{"compound": "ordered W0.75Mo0.25O3", "space_group": "#107", "system": "-1.2% uniaxial strain along [100]", "method": "r2SCAN meta-GGA", "lattice constant c [Å]": 8.024, "density [g/cm³]": 6.243, "mean distance to the nearest neighbour [Å]": 1.813, "shortest distance from Mo to its first shell of neighbours [Å]": 1.718, "longest distance from Mo to its first shell of neighbours [Å]": 1.897, "mean transverse strain [%]": 0.305}